| formula | case | theory | remark | lower bound on log10 of the ratio of uptake rates, Cu(111) to SiO2, at 150 °C | lower bound on log10 of the ratio of uptake rates, Cu(111) to SiO2, at 250 °C | lower bound on log10 of the ratio of uptake rates, Cu(111) to SiO2, at 350 °C | upper limit of the log10 uptake-rate ratio Cu(111)/SiO2 at 150 °C | upper limit of the log10 uptake-rate ratio Cu(111)/SiO2 at 250 °C | upper limit of the log10 uptake-rate ratio Cu(111)/SiO2 at 350 °C |
|---|---|---|---|---|---|---|---|---|---|
| pair of bare Cu(111) and, as its reference, amorphous SiO2 with 4.1 OH/nm² | initial uptake of HfCl4 after the inhibitor tris(dimethylamino)(methyl)silane (100 Pa; a layer with a one-molecule gap in each cell wherever it stays), partial pressure of the precursor: 10 Pa | transition-state theory on r²SCAN+rVV10 (no better than guessing on published processes) | this method missed its lab check on sticking probabilities; first steps on ideal surfaces, not a film's selectivity; one patch of a glass that a learned potential made; the limits are for a further step that takes 1 s or no time; the slab has a lower form; this approach missed its lab check on selectivity; uptake on SiO2 may be too high | -3.0 | -5.5 | -7.2 | 0.0 | 0.0 | 0.0 |